We ran an independent-particle absorption spectrum (r2SCAN+rVV10, shifted to HSE06's gap) on ZrCuLiS3 (Cmc21) (gap: HSE06, wavelength: 589, thickness: 500) and found that its calculated offset of the absorption edge above E_g is 0.03 eV, its spread in the absorption edge across light polarizations is 0.84 eV, its absorption coefficient at 589 nm is 4.23 per μm, its photovoltaic efficiency limit for an absorber thickness of 500 nm is 31.2 %, its n at 589 nm is 3.17 and its birefringence Δn at 589 nm is 0.560.
We ran an independent-particle absorption spectrum (r2SCAN, shifted to HSE06's gap) on Ag2KPS4 (I-42m) (gap: HSE06, wavelength: 1064, thickness: 500) and found that its calculated offset of the absorption edge above E_g is 1.15 eV, its spread in the absorption edge across light polarizations is 0.10 eV, its absorption coefficient at 1064 nm is 0.00 per μm, its photovoltaic efficiency limit for an absorber thickness of 500 nm is 1.3 %, its n at 1064 nm is 2.33 and its birefringence Δn at 1064 nm is 0.139.
We ran an independent-particle absorption spectrum (r2SCAN+rVV10, shifted to G0W0's gap) on rhombohedral CsGeBr3 (R3m) (gap: G0W0, wavelength: 1550, thickness: 500) and found that its calculated offset of the absorption edge above E_g is 0.08 eV, its n at 1550 nm is 2.17 and its birefringence Δn at 1550 nm is 0.021.
We ran an independent-particle absorption spectrum (r2SCAN, shifted to HSE06's gap) on Sn3Cs2S6 (C2/m) (gap: HSE06, wavelength: 490, thickness: 500) and found that its calculated offset of the absorption edge above E_g is 0.20 eV, its n at 490 nm is 2.35 and its birefringence Δn at 490 nm is 0.285.
When Sn2GaBr5 (P-1) (gap: HSE06, wavelength: 589, thickness: 500) is calculated with an independent-particle absorption spectrum (r2SCAN, shifted to HSE06's gap), the calculated offset of the absorption edge above E_g is 0.11 eV, the n at 589 nm is 2.45 and the birefringence Δn at 589 nm is 0.090.
We ran an independent-particle absorption spectrum (r2SCAN, shifted to G0W0's gap) on ordered K2Se0.5S0.5 (P4/mmm) (gap: G0W0, wavelength: 589, thickness: 500) and found that its calculated offset of the absorption edge above E_g is 0.19 eV, its n at 589 nm is 1.74 and its birefringence Δn at 589 nm is 0.001.
When Sn2RbF5 (Imm2) (gap: G0W0, wavelength: 240, thickness: 500) is calculated with an independent-particle absorption spectrum (r2SCAN+rVV10, shifted to G0W0's gap), the calculated offset of the absorption edge above E_g is 0.06 eV and the spread in the absorption edge across light polarizations is 0.06 eV.
When Ag3B6O10I (R3m) (gap: HSE06, wavelength: 532, thickness: 500) is calculated with an independent-particle absorption spectrum (r2SCAN, shifted to HSE06's gap), the calculated offset of the absorption edge above E_g is 0.72 eV, the spread in the absorption edge across light polarizations is 0.02 eV, the absorption coefficient at 532 nm is 0.00 per μm, the photovoltaic efficiency limit for an absorber thickness of 500 nm is 0.0 %, the n at 532 nm is 1.90 and the birefringence Δn at 532 nm is 0.094.
We ran an independent-particle absorption spectrum (r2SCAN+rVV10, shifted to HSE06's gap) on gamma-InSe (R3m) (gap: HSE06, wavelength: 589, thickness: 500) and found that its calculated offset of the absorption edge above E_g is 0.09 eV, its spread in the absorption edge across light polarizations is 1.20 eV, its absorption coefficient at 589 nm is 2.62 per μm, its photovoltaic efficiency limit for an absorber thickness of 500 nm is 27.6 %, its n at 589 nm is 3.00 and its birefringence Δn at 589 nm is 0.102.
When Sb2O2ICl (P-1) is calculated with an independent-particle absorption spectrum (r2SCAN, shifted to HSE06's gap), the calculated offset of the absorption edge above E_g is 0.00 eV.
We ran an independent-particle absorption spectrum (r2SCAN+rVV10, shifted to HSE06's gap) on Cs2TeI4 (P4/mmm) (gap: HSE06, wavelength: 589, thickness: 500) and found that its calculated offset of the absorption edge above E_g is 1.29 eV, its spread in the absorption edge across light polarizations is 2.02 eV, its absorption coefficient at 589 nm is 0.00 per μm, its photovoltaic efficiency limit for an absorber thickness of 500 nm is 1.6 %, its n at 589 nm is 2.28 and its birefringence Δn at 589 nm is 0.736.
When MoCu2Te4 (I-42m) (gap: HSE06, wavelength: 589, thickness: 500) is calculated with an independent-particle absorption spectrum (r2SCAN, shifted to HSE06's gap), the calculated offset of the absorption edge above E_g is 0.30 eV, the spread in the absorption edge across light polarizations is 0.34 eV, the absorption coefficient at 589 nm is 43.43 per μm, the photovoltaic efficiency limit for an absorber thickness of 500 nm is 22.1 %, the n at 589 nm is 4.34 and the birefringence Δn at 589 nm is 0.488.